Calculated properties

AuCo₄AlS₈ (F4̄3m) (at 4 GPa) was studied in PET-OMat-S+D3(BJ) (machine-learned potential), where its volume equals 15.2 Å³ per atom.
Within PBEsol, HfTaCN (P4/mmm) is found to have a density of states within about 0.2 eV of the Fermi level of 0.313 states/eV per atom and a mean Fermi velocity of 9.085 10⁵ m/s.
An atomically thin sheet of NbWS₄ was studied in PBEsol, where its work function equals 5.94 eV.
Within r2SCAN, BiAlS3 (R3c) is found to have a mean electronic relative permittivity of 9.253.
Sc4InAlN6 (Cm) was studied in PBEsol, where its volume equals 11.0 Å³ per atom.
Cs2PbSnI6 (P4/m) (-3.6% biaxial strain in the (001) plane, other dimensions held) was studied in PBEsol, where its energy relative to the unstrained cell equals 16.56 meV/atom and its mean in-plane stress, positive in tension equals -1.746 GPa.
Within TPSS, NbVSe4 (P-6m2) is found to have a density of states within about 0.2 eV of the Fermi level of 0.557 states/eV per atom, a spin polarisation near the Fermi level of -14.18 % and a largest spin moment on one atom of 0.950 μB.
LiSr₂ReO₆ (Fm3̄m) (on the lattice of LiBa2ReO6) was studied in HSE06@PBE, where its calculated smallest direct gap equals 3.486 eV.
Within HSE06@PBE, Pb₂SiSe₄ (P2₁/c) (+3% uniaxial strain along [001], other dimensions held) is found to have a calculated smallest direct gap of 2.427 eV.
HfTaNbC₃ (I4mm) was studied in LAK, where its density of states within about 0.2 eV of the Fermi level equals 0.309 states/eV per atom.
NaLiMn₂O₄ (P2) was studied in PBE+U, where its net magnetic moment equals 0.00 μB per atom.
Within SevenNet-l3i5 (machine-learned potential), Pb₂ZrNbO₆ (P4mm) is found to have a volume of 14.6 Å³ per atom.
Within PBE0@PBE, ordered InAs₀.₂₅P₀.₇₅ (P4̄3m) is found to have a calculated band gap of 1.39 eV.
Within PBEsol, Hf4SnGeSi2O16 (P-4m2) (+0.8% uniaxial strain along [001]) is found to have an energy relative to the unstrained cell of 0.689 meV/atom and a uniaxial stress, positive in tension of 2.534 GPa.
Experimentally, unstrained BiI3 (R-3) has a band gap of 1.67 eV. BiI₃ (bismuth triiodide) (P3̄) (+3.6% biaxial strain in the (0001) plane) was studied in HSE06@PBE, where its calculated band gap equals 3.02 eV.
Within PET-OMat-S (machine-learned potential), MnPtCo2Ni4 (Pmm2) is found to have a formation energy of -0.05 eV per atom.
Within Buckingham (force field), rutile titanium dioxide (+2.4% uniaxial strain along [001], other dimensions held) is found to have an energy relative to the unstrained cell of 7.755 meV/atom and a uniaxial stress, positive in tension of 10.00 GPa.
Within PET-MAD-S 1.6 (machine-learned potential), ordered W₀.₅Mo₀.₅O₃ (P4/mmm) is found to have a shear modulus (Hill average) of 116.2 GPa, a Young's modulus (Hill average) of 296.3 GPa, an elastic constant C11 of 567.4 GPa, an elastic constant C12 of 45.90 GPa, an elastic constant C13 of 45.61 GPa and an elastic constant C33 of 564.0 GPa.
In experiments on InGaO3 (β-Ga2O3 type, C2/m), the band gap is 3.3 eV (approximate). InGaO₃ (R3c) was studied in HSE06@PBE, where its calculated smallest direct gap equals 3.374 eV.
Within PBEsol, Hg2Zn2SeSTe2 (P3m1) (+1.5% uniaxial strain along [0001]) is found to have a mean transverse strain of -0.420 %.
Within PBE, TiTaCAl (R3m) (-1.5% uniaxial strain along [11-20]) is found to have a volume of 14.2 Å³ per atom.
Ta3Ni2Si (Fd-3m) (at 10 GPa) was studied in PBEsol, where its lattice constant a equals 10.92 Å, its density equals 14.05 g/cm³, its mean distance to the nearest neighbour equals 2.485 Å, its shortest distance from Ni to its first shell of neighbours equals 2.357 Å, its longest distance from Ni to its first shell of neighbours equals 2.695 Å and its change in volume equals -4.014 %.
MnTc₂VO₈ (Cmcm) was studied in PBE+U, where its net magnetic moment equals 0.48 μB per atom.
Within PET-OMAD-S (machine-learned potential), Ti₂HfCN₂ (P3m1) (+3% uniaxial strain along [0001], other dimensions held) is found to have an energy relative to the unstrained cell of 11.98 meV/atom and a uniaxial stress, positive in tension of 12.32 GPa.